DFT results

Task: estimate the r2SCAN ΔSCF on HSE06 geometries result for an N atom (bonded to 3 Si at 1.67 to 1.74 Å; 5.7 Å into the amorphous Si3N4 from the interface) in a stack of a-Al₂O₃/a-Si₃N₄ stack (remark: atoms' shifts narrowly missed their lab check; one small model of the interface).
Answer: N 1s CLS vs. mean BE inside a-Si₃N₄ 0.01 eV

Task: estimate the r2SCAN ΔSCF on r2SCAN+rVV10 geometries result for an N atom (bonded to 2 H and N, and to Al of the surface) of intact adsorbed N2H4 on clean (110) surface of NiAl (adsorption density 1.08 nm⁻²) (remark: not checked against measurements).
Answer: N 1s XPS chemical shift vs. N bonded to 2 H and N in N₂H₄ vapor with the adsorbate-free substrate's work function added -0.26 eV, initial-state (IS) contribution to the N 1s core-electron binding energy (CEBE) shift from N coordinated by 2 H and one N in gaseous N₂H₄, corrected by adding the adsorbate-free substrate's work function 2.87 eV and N 1s final-state shift vs. N bonded to 2 H and one N in gas-phase N₂H₄ after addition of the adsorbate-free substrate's work function -3.13 eV

Task: estimate the PBEsol ΔSCF on r2SCAN geometries result for interstitial platinum in β-silicon nitride (charge 0, atom: N with 3 Si at 1.76 to 1.77 Å and 1 Pt at 2.37 Å, 2.4 Å from the defect) (remark: such values missed their lab check).
Answer: N 1s binding energy shift with respect to the corresponding site in the pristine bulk 0.37 eV and ΔEB(N 1s) relative to the perfect-crystal N site average 0.46 eV

Task: estimate the r2SCAN ΔSCF on r2SCAN+rVV10 geometries result for an N atom (in C6H18HfN3; bonded to 2 C and Hf) of the adsorbed product of the step Hf(NMe2)4 → Hf(NMe2)3* + NMe2* on bare Ir(111) surface (adsorption density 0.98 nm⁻²) (remark: not checked against measurements; the product may have lower forms; the hole is probably overscreened in this small cell).
Answer: binding-energy shift ΔEB of the N 1s level from that of N bound to 2 C and Hf in gaseous Hf[N(CH3)2]4 after addition of the adsorbate-free surface's work function φ 0.59 eV and final-state (screening) part of the N 1s shift (relative to N bonded to 2 C and Hf in gaseous Hf(NMe2)4, after adding the adsorbate-free surface's work function) -1.58 eV